DFT results

crystal; symmetry; system; observed; method; remark; result
CuZn2AlSe4; I-42m; electrons; -; r2SCAN + SOC; -; "highest power factor over relaxation time (300 K) 1.5 ×10¹⁰ W/(m K² s); highest power factor over relaxation time (600 K) 4.1 ×10¹⁰ W/(m K² s); highest power factor over relaxation time (900 K) 7.3 ×10¹⁰ W/(m K² s)"
orthorhombic CdBeSe2; Pna2_1; -; -; r2SCAN; -; "vibrational free energy (50 K) 39 meV/atom; vibrational free energy (100 K) 35 meV/atom; vibrational free energy (200 K) 16 meV/atom; vibrational free energy (298 K) -13 meV/atom; vibrational free energy (600 K) -142 meV/atom; vibrational free energy (1000 K) -371 meV/atom"
trigonal CaAs2O6; P-31m; 600 K; -; r2SCAN; -; "median speed (heat carriers along the best direction) 3.1 km/s; median lifetime (heat carriers along the best direction) 4.0 ps"
tetragonal CsAgCl3; I4/mmm; hole-type charge carriers; -; r2SCAN + SOC; The undoped crystal's own electrons and holes change the coefficient by 10 μV/K or more up to 10²¹ per cm³ at 300 K, up to 10²¹ at 600 K and up to 10²¹ at 900 K, and the second set's often at heavier doping and lower temperature too. Those values, of which some even have their sign reversed, hang on the overlap, and on giving electrons and holes the same relaxation time. r2SCAN can close a real gap. HSE06 gives these bands no gap; "Seebeck coefficient at 900 K (doping 1e+18 per cm³) -14 μV/K; Seebeck coefficient at 900 K (doping 1e+19 per cm³) -14 μV/K; Seebeck coefficient at 900 K (doping 1e+20 per cm³) -13 μV/K; Seebeck coefficient at 900 K (doping 1e+21 per cm³) 12 μV/K"
MgSnAsP; I212121; holes; -; HSE06 + SOC; -; "Seebeck coefficient at 600 K (doping 1e+18 per cm³) 618 μV/K; Seebeck coefficient at 600 K (doping 1e+19 per cm³) 422 μV/K; Seebeck coefficient at 600 K (doping 1e+20 per cm³) 238 μV/K; Seebeck coefficient at 600 K (doping 1e+21 per cm³) 102 μV/K"
La3GeS6; Cmc21; -; -; r2SCAN+rVV10; -; "nearest neighbours (Ge–S) 2.31 Å; nearest neighbours (La–S) 2.81 Å"
rhombohedral BaBi2O4; R-3m; hole-type charge carriers; -; HSE06 + SOC; -; "Seebeck coefficient at 600 K (doping 1e+18 per cm³) 675 μV/K; Seebeck coefficient at 600 K (doping 1e+19 per cm³) 476 μV/K; Seebeck coefficient at 600 K (doping 1e+20 per cm³) 280 μV/K; Seebeck coefficient at 600 K (doping 1e+21 per cm³) 109 μV/K"
trigonal Sr3Ga3NbSi2O14; P321; -; piezoelectric coefficient d14 = -0.8 pC/N (Ca3Ga2Ge4O14 type, single crystal); r2SCAN; signs depend on the cell's orientation; "piezoelectric strain coefficient (d11) -4.5 pC/N; piezoelectric strain coefficient (d14) 0.2 pC/N"